r2SCAN+rVV10 predicts that the reaction Si-O + NH3 → Si-NH2 + H-O of one molecule with one Si-O bond in non-crystalline Y₂Si₂O₇ (at a 1.64 Å scissile bond chosen as representative, where the attacked silicon has 4 O ligands and the leaving oxygen binds 2 Si and 1 Y at 101° and 121° to the bond) (remark: a learned potential made the glass; other bonds change too; includes a lasting rearrangement of the glass) has a zero-point correction to the energy of the molecule beside the bond before it reacts (relative to the free gas and the empty glass) of 0.15 eV and a zero-point correction to the reaction energy (from the free gas and the empty glass) of 0.08 eV.

r2SCAN+rVV10 gives the reaction In-O + H2S → In-SH + H-O of one molecule with one In-O bond in non-crystalline InGaZnO₄ (one typical site with d(In–O) = 2.12 Å, CN(attacked In) = 5 O, CN(leaving O) = 4 In, ∠In–O–In = 90°, 99° and 117° to this bond) (remark: a learned potential made the glass; other bonds change too) a zero-point correction to the energy of the molecule beside the bond before it reacts (relative to the free gas and the empty glass) of 0.16 eV.